Calculated properties

compound  case  method  remark  E_ads for reactive adsorption from the gas phase (negative if exothermic) [eV]
CO adsorbed on GaN(10-10) with one OH on each top Ga and one H on each top N  coverage 1.01 per nm², reacted: CHO2 (with OH from the surface, on Ga)  RPBE-D3//r2SCAN+rVV10  not checked against measurements; other products may be lower  -0.19